DFT results

crystal, space group, system, theory, E_form [eV atom⁻¹]
Ti8Pd30Hg2C, I4/mmm, no spin, DFT-r2SCAN, -0.52
Cd2AuAlS4, No. 121, -, DFT-r2SCAN, -0.77
AsSe2, No. 5, -, optB86b-vdW, -0.08
MgZnSn, No. 186, -, DFT-r2SCAN, -0.08
Cd12Zn4SeS15, No. 160, -, r²SCANh, -0.87
ZrPdSn, No. 216, -, r²SCAN+rVV10, -0.87
SrRh4Bi12, No. 204, -, r²SCAN+rVV10, -0.29
PdPtBi2, No. 164, -, DFT-r2SCAN, -0.29
Rb2BaNb2O7, No. 139, -, r²SCAN+rVV10, -2.92
Mn16GeSi15O48, No. 1, -, PBE0, -2.52
Hf6GaSb2, No. 189, -, DFT-PBEsol, -0.54
Y3ZrO, No. 221, -, DFT-r2SCAN, -1.16